Compound & Method & Remark & Energy of substitutional H above the most favourable H configuration there [eV] & ΔE(H_i) relative to the most stable H state there [eV] \\
\hline
H diffusion along the Σ5(210)[001] symmetric tilt GB in bcc Mo & r²SCAN & this method missed its lab check & 0.65 & 0.00 \\